Relaxed structures from a DFT study of N2H4 adsorbed on Ge(100)-(2×1), with one Cl on each dimer atom

They can include metastable forms and reference structures, such as a clean host or a free molecule. Learned potentials proposed many of the starting structures, and made any amorphous part.

A slab (Cl8Ge56H20N2), relaxed in r2SCAN+rVV10 with the first 32 atoms held:
86
Lattice="11.3135 0 0 0 11.3135 0 0 0 28" pbc="T T F"
H 3.676 0.848 5.005
H 9.331 0.846 5
H 4.809 1.98 5.005
H 10.467 1.982 5
H 0.846 3.675 5
H 6.505 3.676 5.005
H 1.982 4.811 5
H 7.637 4.809 5.005
H 3.675 6.503 5
H 9.333 6.505 5.005
H 4.811 7.639 5
H 10.465 7.637 5.005
H 0.848 9.333 5.005
H 6.503 9.331 5
H 1.98 10.465 5.005
H 7.639 10.467 5
Ge 2.828 0 5.937
Ge 8.485 0 5.937
Ge 0 2.828 5.937
Ge 5.657 2.828 5.937
Ge 2.828 5.657 5.937
Ge 8.485 5.657 5.937
Ge 0 8.485 5.937
Ge 5.657 8.485 5.937
Ge 1.414 1.414 7.351
Ge 7.071 1.414 7.351
Ge 4.243 4.243 7.351
Ge 9.899 4.243 7.351
Ge 1.414 7.071 7.351
Ge 7.071 7.071 7.351
Ge 4.243 9.899 7.351
Ge 9.899 9.899 7.351
Ge 5.673 11.288 8.749
Ge 11.297 0.016 8.76
Ge 8.508 2.808 8.751
Ge 2.809 2.853 8.759
Ge 0.016 5.643 8.751
Ge 5.634 5.681 8.762
Ge 2.848 8.468 8.763
Ge 8.461 8.504 8.762
Ge 4.242 1.402 10.082
Ge 7.079 4.244 10.083
Ge 9.903 7.073 10.095
Ge 1.416 9.9 10.107
Ge 9.9 1.413 10.237
Ge 1.423 4.271 10.236
Ge 7.041 9.883 10.243
Ge 4.241 7.077 10.257
Ge 5.683 2.798 11.435
Ge 8.498 5.645 11.466
Ge 0.01 8.473 11.482
Ge 2.841 11.312 11.484
Ge 0.007 2.853 11.666
Ge 2.825 5.68 11.72
Ge 5.637 8.481 11.741
Ge 8.463 11.303 11.663
Ge 4.319 4.146 12.939
Ge 1.461 1.378 12.978
Ge 7.033 1.472 13
Ge 9.845 4.289 13.005
Ge 7.151 6.991 13.011
Ge 9.937 9.845 12.968
Ge 1.368 7.166 13.073
Ge 4.147 9.952 13.072
Ge 5.147 0.529 14.248
Ge 3.364 2.306 14.21
Ge 7.914 3.406 14.208
Ge 9.023 7.961 14.236
Ge 0.445 10.864 14.212
Ge 6.035 5.217 14.298
Ge 10.793 6.169 14.257
Ge 2.218 9.099 14.348
Cl 4.362 6.919 14.9
Cl 11.123 0.213 16.165
Cl 5.657 0.091 16.302
Cl 8.456 2.866 16.279
Cl 2.982 2.98 16.255
Cl 11.246 5.655 16.305
Cl 8.484 8.46 16.284
N 5.916 4.916 16.357
H 4.959 4.592 16.527
Cl 2.387 8.945 16.497
H 6.544 4.145 16.61
H 5.58 6.757 16.98
H 7.137 6.288 17.118
N 6.178 5.986 17.278

A slab (Cl8Ge56H20N2), relaxed in r2SCAN+rVV10 with the first 32 atoms held:
86
Lattice="11.3135 0 0 0 11.3135 0 0 0 28" pbc="T T F"
H 3.676 0.848 5.005
H 9.331 0.846 5
H 4.809 1.98 5.005
H 10.467 1.982 5
H 0.846 3.675 5
H 6.505 3.676 5.005
H 1.982 4.811 5
H 7.637 4.809 5.005
H 3.675 6.503 5
H 9.333 6.505 5.005
H 4.811 7.639 5
H 10.465 7.637 5.005
H 0.848 9.333 5.005
H 6.503 9.331 5
H 1.98 10.465 5.005
H 7.639 10.467 5
Ge 2.828 0 5.937
Ge 8.485 0 5.937
Ge 0 2.828 5.937
Ge 5.657 2.828 5.937
Ge 2.828 5.657 5.937
Ge 8.485 5.657 5.937
Ge 0 8.485 5.937
Ge 5.657 8.485 5.937
Ge 1.414 1.414 7.351
Ge 7.071 1.414 7.351
Ge 4.243 4.243 7.351
Ge 9.899 4.243 7.351
Ge 1.414 7.071 7.351
Ge 7.071 7.071 7.351
Ge 4.243 9.899 7.351
Ge 9.899 9.899 7.351
Ge 5.673 11.288 8.749
Ge 11.298 0.016 8.76
Ge 8.508 2.808 8.751
Ge 2.809 2.852 8.76
Ge 0.017 5.643 8.751
Ge 5.634 5.681 8.762
Ge 2.848 8.467 8.762
Ge 8.461 8.504 8.762
Ge 4.242 1.403 10.084
Ge 7.079 4.244 10.083
Ge 9.905 7.074 10.095
Ge 1.418 9.9 10.107
Ge 9.899 1.414 10.236
Ge 1.422 4.271 10.236
Ge 7.041 9.883 10.242
Ge 4.241 7.079 10.257
Ge 5.682 2.801 11.438
Ge 8.5 5.645 11.463
Ge 0.012 8.472 11.483
Ge 2.843 11.309 11.485
Ge 0.007 2.852 11.666
Ge 2.823 5.681 11.719
Ge 5.638 8.48 11.741
Ge 8.462 11.303 11.662
Ge 4.312 4.147 12.941
Ge 1.46 1.375 12.975
Ge 7.032 1.473 13.001
Ge 9.846 4.291 13.004
Ge 7.149 6.985 13.009
Ge 9.935 9.844 12.966
Ge 1.368 7.164 13.077
Ge 4.149 9.95 13.076
Ge 5.145 0.532 14.249
Ge 3.357 2.306 14.21
Ge 7.915 3.408 14.206
Ge 9.017 7.964 14.234
Ge 0.444 10.861 14.211
Ge 6.029 5.213 14.299
Ge 10.787 6.173 14.258
Ge 2.218 9.098 14.35
Cl 4.441 6.955 14.966
Cl 11.126 0.213 16.163
Cl 5.652 0.105 16.307
Cl 8.452 2.868 16.277
Cl 2.96 2.976 16.251
N 5.901 4.87 16.348
Cl 11.227 5.658 16.31
Cl 8.483 8.48 16.278
H 4.908 4.726 16.546
Cl 2.375 8.932 16.497
H 6.395 4.003 16.582
H 5.947 6.747 16.964
H 7.383 5.97 17.088
N 6.383 5.873 17.257

A slab (Cl8Ge56H20N2), relaxed in r2SCAN+rVV10 with the first 32 atoms held:
86
Lattice="11.3135 0 0 0 11.3135 0 0 0 28" pbc="T T F"
H 3.676 0.848 5.005
H 9.331 0.846 5
H 4.809 1.98 5.005
H 10.467 1.982 5
H 0.846 3.675 5
H 6.505 3.676 5.005
H 1.982 4.811 5
H 7.637 4.809 5.005
H 3.675 6.503 5
H 9.333 6.505 5.005
H 4.811 7.639 5
H 10.465 7.637 5.005
H 0.848 9.333 5.005
H 6.503 9.331 5
H 1.98 10.465 5.005
H 7.639 10.467 5
Ge 2.828 0 5.937
Ge 8.485 0 5.937
Ge 0 2.828 5.937
Ge 5.657 2.828 5.937
Ge 2.828 5.657 5.937
Ge 8.485 5.657 5.937
Ge 0 8.485 5.937
Ge 5.657 8.485 5.937
Ge 1.414 1.414 7.351
Ge 7.071 1.414 7.351
Ge 4.243 4.243 7.351
Ge 9.899 4.243 7.351
Ge 1.414 7.071 7.351
Ge 7.071 7.071 7.351
Ge 4.243 9.899 7.351
Ge 9.899 9.899 7.351
Ge 5.673 11.288 8.749
Ge 11.298 0.016 8.76
Ge 8.508 2.808 8.751
Ge 2.809 2.852 8.76
Ge 0.017 5.643 8.751
Ge 5.634 5.681 8.762
Ge 2.849 8.467 8.763
Ge 8.461 8.504 8.762
Ge 4.242 1.403 10.083
Ge 7.079 4.244 10.083
Ge 9.904 7.073 10.095
Ge 1.417 9.899 10.107
Ge 9.899 1.414 10.236
Ge 1.422 4.271 10.236
Ge 7.041 9.882 10.243
Ge 4.242 7.078 10.257
Ge 5.682 2.8 11.437
Ge 8.5 5.644 11.464
Ge 0.012 8.472 11.482
Ge 2.842 11.309 11.484
Ge 0.007 2.852 11.665
Ge 2.824 5.681 11.72
Ge 5.638 8.48 11.741
Ge 8.462 11.303 11.662
Ge 4.314 4.146 12.94
Ge 1.461 1.376 12.975
Ge 7.033 1.473 13
Ge 9.846 4.29 13.005
Ge 7.15 6.987 13.01
Ge 9.937 9.845 12.966
Ge 1.369 7.165 13.076
Ge 4.149 9.951 13.075
Ge 5.146 0.532 14.249
Ge 3.359 2.306 14.21
Ge 7.915 3.407 14.206
Ge 9.02 7.963 14.234
Ge 0.445 10.862 14.211
Ge 6.032 5.213 14.297
Ge 10.79 6.172 14.257
Ge 2.218 9.098 14.349
Cl 4.416 6.944 14.942
Cl 11.124 0.213 16.163
Cl 5.654 0.101 16.306
Cl 8.451 2.868 16.279
Cl 2.963 2.977 16.252
N 5.902 4.883 16.349
Cl 11.232 5.658 16.309
Cl 8.484 8.474 16.279
H 4.916 4.684 16.534
Cl 2.38 8.937 16.497
H 6.438 4.043 16.589
H 5.83 6.756 16.968
H 7.308 6.071 17.1
N 6.317 5.91 17.263

A slab (Cl8Ge56H20N2), relaxed in r2SCAN+rVV10 with the first 32 atoms held:
86
Lattice="11.3135 0 0 0 11.3135 0 0 0 28" pbc="T T F"
H 3.676 0.848 5.005
H 9.331 0.846 5
H 4.809 1.98 5.005
H 10.467 1.982 5
H 0.846 3.675 5
H 6.505 3.676 5.005
H 1.982 4.811 5
H 7.637 4.809 5.005
H 3.675 6.503 5
H 9.333 6.505 5.005
H 4.811 7.639 5
H 10.465 7.637 5.005
H 0.848 9.333 5.005
H 6.503 9.331 5
H 1.98 10.465 5.005
H 7.639 10.467 5
Ge 2.828 0 5.937
Ge 8.485 0 5.937
Ge 0 2.828 5.937
Ge 5.657 2.828 5.937
Ge 2.828 5.657 5.937
Ge 8.485 5.657 5.937
Ge 0 8.485 5.937
Ge 5.657 8.485 5.937
Ge 1.414 1.414 7.351
Ge 7.071 1.414 7.351
Ge 4.243 4.243 7.351
Ge 9.899 4.243 7.351
Ge 1.414 7.071 7.351
Ge 7.071 7.071 7.351
Ge 4.243 9.899 7.351
Ge 9.899 9.899 7.351
Ge 5.683 11.297 8.749
Ge 11.29 0.022 8.762
Ge 2.805 2.848 8.759
Ge 8.503 2.808 8.763
Ge 0.014 5.64 8.751
Ge 5.641 5.672 8.76
Ge 2.849 8.462 8.751
Ge 8.466 8.509 8.762
Ge 4.254 1.415 10.082
Ge 7.07 4.24 10.107
Ge 9.897 7.067 10.095
Ge 1.413 9.891 10.083
Ge 1.385 4.234 10.236
Ge 4.243 7.07 10.237
Ge 7.088 9.929 10.243
Ge 9.893 1.415 10.257
Ge 2.858 11.287 11.436
Ge 5.659 2.815 11.484
Ge 8.498 5.645 11.482
Ge 0.012 8.472 11.465
Ge 8.49 0.019 11.741
Ge 11.29 2.832 11.72
Ge 2.804 5.649 11.666
Ge 5.668 8.507 11.662
Ge 1.511 1.339 12.939
Ge 4.279 4.195 12.978
Ge 7.125 7.033 12.968
Ge 1.367 7.125 13.004
Ge 9.98 9.819 13.011
Ge 4.185 9.937 13
Ge 7.019 1.509 13.073
Ge 9.805 4.288 13.074
Ge 5.127 0.51 14.249
Ge 3.35 2.294 14.211
Ge 6.107 5.211 14.212
Ge 9.008 7.947 14.235
Ge 2.251 9.056 14.206
Ge 7.872 3.438 14.349
Ge 10.8 6.178 14.257
Ge 0.441 10.935 14.297
Cl 10.045 1.278 14.914
Cl 5.444 5.846 16.164
Cl 5.563 0 16.303
Cl 2.677 2.681 16.255
Cl 0.001 5.73 16.307
Cl 2.791 8.517 16.278
Cl 8.503 8.484 16.282
N 0.751 11.057 16.353
H 1.032 0.712 16.528
Cl 8.028 3.272 16.498
H 1.547 10.458 16.602
H 10.209 11.305 16.974
H 10.751 9.77 17.11
N 11.007 10.742 17.271
